We ran r2SCAN meta-GGA on orthorhombic ZrTiGe4 in Amm2 and found that its volume is 17.2 Å³/atom.